Computed values

one Mo atom on free-standing monolayer h-BN with a six-atom hole (one ring) whose 6 rim atoms each carry one H, where it lands, in a periodic sheet of 72 atoms
functional: HSE06+rVV10 on r2SCAN+rVV10 geometries
HOMO energy relative to the vacuum level on the atom's side: -4.54 eV
LUMO energy relative to the vacuum level on the atom's side: -1.95 eV

Ti adatom on free-standing single-layer hexagonal BN with a four-atom vacancy (one N plus its three nearest neighbours) and 6 O-substituted rim atoms, initial adsorption site, periodic layer of 68 atoms per supercell
functional: r2SCAN+rVV10
HOMO energy relative to the vacuum level on the atom's side: -2.67 eV
LUMO energy relative to the vacuum level on the atom's side: -1.42 eV